[r2SCAN meta-GGA] cubic YOF (space group F-43m): mass density = 5.28 g/cc, decomposition energy (negative if stable) = 47 meV/atom, atomization energy per atom = 6.78 eV atom⁻¹ [experiment: YOF (phase not stated): density = 5.18 g/cm³]
[r2SCAN meta-GGA] strontium vanadium molybdenum oxide Sr₂VMoO₆ (space group P4/mmm, #123): absolute reflectance anisotropy between polarizations at 633 nm = 2 points, mean interband contribution to Im ε between 800 and 2500 nm = 4.6, volume-normalized absorption cross-section of a small spherical particle in water, averaged over λ = 700–1350 nm = 30.0 μm² per μm³, volume-normalized absorption cross-section of a small spherical particle in water, averaged over λ = 400–700 nm = 14.2 μm² per μm³